r2SCAN+rVV10 gives monoclinic BaPuO2(TeO3)2 (C2/m) a ΔH_f of -2.11 eV per atom.
r²SCAN predicts that orthorhombic BaMg6Zn6 (Immm) has a 5p orbital population per Ba atom (occupied states) of 6.0, an occupied Ba 5p band center relative to the Fermi level of -13.48 eV, a 3d orbital population per Zn atom (occupied states) of 10 and an occupied Zn 3d band center relative to the Fermi level of -7.48 eV.
r2SCAN+rVV10 predicts that triclinic C16H10CdN4O4S2 (P-1) has a ΔH_f of -0.26 eV per atom.
r²SCAN predicts that orthorhombic VMo2Cr3 (Cmmm) has an imaginary part of the interband dielectric function at 3 eV of 30 and an imaginary part of the interband dielectric function at 5 eV of 13.
r²SCAN gives hexagonal MgRhAs (P-62m) a nearest-neighbour bond length d(Rh–As) of 2.50 angstrom and a nearest-neighbour bond length d(Mg–As) of 2.75 angstrom.
r²SCAN gives orthorhombic CaScGa2 (Amm2) an imaginary part of the interband dielectric function at 3 eV of 9.4 and an imaginary part of the interband dielectric function at 5 eV of 8.7.
r2SCAN+rVV10 gives YScC (C2/m) a 44 component of the elastic stiffness tensor in Voigt notation of 65.7 GPa, a 55 component of the elastic stiffness tensor in Voigt notation of 29.1 GPa, a 66 component of the elastic stiffness tensor in Voigt notation of 23.6 GPa, a 15 component of the elastic stiffness tensor in Voigt notation of 13.9 GPa, a 25 component of the elastic stiffness tensor in Voigt notation of -0.2 GPa and a 35 component of the elastic stiffness tensor in Voigt notation of -30.8 GPa.
r²SCAN predicts that monoclinic Ba2Pd(PO4)2 (C2/m) has an electron effective mass for density of states calculations of 11 m₀, a CB effective density of states at 300 K of 8.8e+20 cm^-3, an energy separation to the next conduction band of 3.31 eV, an effective hole mass of 4.7 m₀, a hole DOS effective mass of 11 m₀ and a VB effective density of states at 300 K of 9.6e+20 cm^-3.